Compound & Symmetry & Theory & Result \\
\hline
K3Ta3Si2O13 & P-62m & r²SCAN & O 2p PDOS per atom integrated over occupied states 5.0; occupied O 2p band centre relative to the VBM -2.47 eV \\
Cu$_5$Ga$_3$ & Cmmm & r²SCAN & average Bader volume per Cu atom 12.2 Å³; average Bader volume per Ga atom 13.4 Å³ \\
Mg$_4$Ag$_5$ & Immm & r²SCAN & Drude plasma frequency 7.28 eV; rms Fermi velocity ⟨v_F²⟩^(1/2) 11.4 ×10⁵ m/s; ρλ 11.0 ×10⁻¹⁶ Ω m²; ħω_p,min 7.04 eV; plasma frequency along the direction where it is highest 7.54 eV; ρ × λ (best axis) 10.4 ×10⁻¹⁶ Ω m² \\
Sc2Rh5Ge & Pbam & r²SCAN & mean Bader charge on scandium atoms 1.59 e; mean Bader charge on rhodium atoms -0.67 e; mean Bader charge on germanium atoms 0.18 e \\
La$_6$AuS$_5$ & C2/m & r2SCAN+rVV10 & band center ε_3p − E$_F$ of occupied S states -4.47 eV \\
C$_{22}$H$_{20}$F$_{12}$HgN$_4$P$_2$ & P$\bar{1}$ & r2SCAN+rVV10 & energy separation ΔE to the next valence band 0.19 eV \\
Ca$_3$Ag$_2$Al & P4/mmm & r²SCAN & elastic tensor component C$_{11}$ 59.7 GPa; elastic tensor component C$_{12}$ 27.0 GPa; elastic tensor component C$_{13}$ 32.5 GPa; elastic tensor component C$_{33}$ 59.0 GPa; elastic tensor component C$_{44}$ 29.9 GPa; elastic tensor component C$_{66}$ 28.5 GPa \\
CaAg$_4$Au$_8$ & I4/mmm & r²SCAN & main component V$_{zz}$ of the EFG tensor at Ca 0.39 ×10²¹ V/m²; η$_Q$(Ca) 0.00; absolute value of the nuclear quadrupole coupling constant of calcium 0.384 MHz; highest pure quadrupole resonance frequency of calcium 0.082 MHz; main component V$_{zz}$ of the EFG tensor at Ag 6.42 ×10²¹ V/m²; η$_Q$(Ag) 0.75 \\